Simulation summary

At the LAK on r2SCAN geometries level, a Zn atom (bonded to 4 O; 3.01 Å from the defect) at an O vacancy holding two H (charge 0; as one H on metal and a hydroxyl; the missing O was bonded to 3 In; nearest metals In at 2.0 Å, In at 2.1 Å, In at 2.3 Å, Zn at 3.0 Å and Zn at 3.2 Å) in amorphous InGaZnO4 (a-InGaZnO4) (remark: such values missed their lab check; a learned potential made the glass; it may ionize in a larger cell; includes a lasting rearrangement of the glass) shows a ⁶⁷Zn NMR quadrupolar coupling parameter C_Q of 30.0 MHz.

At the r2SCAN level, a Zn atom (bonded to 3 O; to 4 O without the defect; 2.37 Å from the defect) at an O vacancy holding one H (charge +1; as H on metal; the missing O was bonded to 1 In, 1 Ga and 2 Zn; nearest metals Ga at 1.9 Å, Zn at 2.0 Å, Zn at 2.4 Å, In at 2.8 Å and Zn at 3.6 Å) in a-InGaZnO (In:Ga:Zn = 1:3:6) (remark: such values missed their lab check; a learned potential made the glass) shows a ⁶⁷Zn NMR quadrupolar coupling parameter C_Q of 53.2 MHz and an asymmetry ηQ of the quadrupole coupling tensor of 0.25.

According to r2SCAN, a Zn atom (bonded to 3 O; to 4 O without the defect; 3.90 Å from the defect) at an O vacancy holding one H (charge +1; as H on metal; the missing O was bonded to 1 In, 1 Ga and 2 Zn; nearest metals Ga at 1.8 Å, Zn at 1.9 Å, In at 2.4 Å, Zn at 2.6 Å and Ga at 3.6 Å) in a-InGaZnO (In:Ga:Zn = 1:3:2) (remark: such values missed their lab check; a learned potential made the glass) has a ⁶⁷Zn NMR quadrupolar coupling parameter C_Q of 53.5 MHz and an asymmetry ηQ of the quadrupole coupling tensor of 0.29.

At the r2SCAN level, a Zn atom (neighbours O at 1.89, 1.98 and 2.01 Å; H at 1.72 Å; nearest metal Ga at 3.12 Å; 1.72 Å from the defect) at an O vacancy holding two H (charge 0; as two H on metals; the missing O was bonded to 1 In, 1 Ga and 2 Zn; nearest metals Zn at 1.9 Å, Ga at 1.9 Å, Zn at 2.2 Å, In at 2.8 Å and Ga at 3.4 Å) in amorphous In-Ga-Zn oxide (In:Ga:Zn = 3:1:2) (remark: such values missed their lab check; a learned potential made the glass; the sign means little, as η is near 1) shows a ⁶⁷Zn NMR quadrupolar coupling parameter C_Q of 16.5 MHz and an asymmetry ηQ of the quadrupole coupling tensor of 0.97.

According to r2SCAN, a Zn atom (bonded to 4 O; 2.72 Å from the defect) at interstitial H (charge -1; as H on metal; nearest metals Ga at 1.7 Å, In at 1.9 Å, Zn at 2.7 Å, In at 3.1 Å and Zn at 3.2 Å) in a-InGaZnO (In:Ga:Zn = 1:1:2) (remark: such values missed their lab check; a learned potential made the glass; usually not the lowest form at this charge) has a ⁶⁷Zn NMR quadrupolar coupling parameter C_Q of 19.1 MHz and an asymmetry ηQ of the quadrupole coupling tensor of 0.19.

At the LAK on r2SCAN geometries level, a Zn atom (bonded to 4 O; 2.30 Å from the defect) at interstitial H (charge -1; as a hydroxyl; nearest metals Zn at 2.3 Å, Ga at 2.4 Å, Ga at 2.4 Å, In at 2.8 Å and In at 2.9 Å) in amorphous In-Ga-Zn oxide (In:Ga:Zn = 2:2:1) (remark: such values missed their lab check; a learned potential made the glass; it may ionize in a larger cell; metals trap two of the electrons, and in HSE06 such forms are almost never as stable as charge +1) shows a ⁶⁷Zn NMR quadrupolar coupling parameter C_Q of -23.8 MHz.

According to r2SCAN with semicore states, a Zn atom (bonded to 4 O at 1.93 to 2.01 Å) (the higher in coupling of 2 such) in amorphous In-Zn mixed oxide with a molar In-to-Zn ratio of 1:1 (defect-free, quenched sample 2) (remark: such values missed their lab check; a learned potential made the glass) has a ⁶⁷Zn NMR quadrupolar coupling parameter C_Q of 20.5 MHz.

According to LAK on r2SCAN geometries, a Zn atom (bonded to 4 O at 1.89 to 2.05 Å) (the lower in coupling of 2 such) in amorphous Ga-Zn mixed oxide with a molar Ga-to-Zn ratio of 1:1 (defect-free, quenched sample 1) (remark: such values missed their lab check; a learned potential made the glass; the sign means little, as η is near 1) has a ⁶⁷Zn NMR quadrupolar coupling parameter C_Q of -20.8 MHz.